{"formula": "4H-SiC(000-1) with one H per top C atom, after an uptake of 2.0 H nm⁻²", "case": "reaction H(g) → H(surface), simulation cell with a 0.98 nm² cross-section parallel to the surface", "xc": "HSE06//r2SCAN+rVV10", "remark": "r2SCAN+rVV10 missed its lab check on metals; a rebuilt layer, which a real surface needn't reach; on the hexagonally stacked one of this polytype's two terraces", "mean energy change of the reaction on going from zero to this coverage [eV]": -1.91}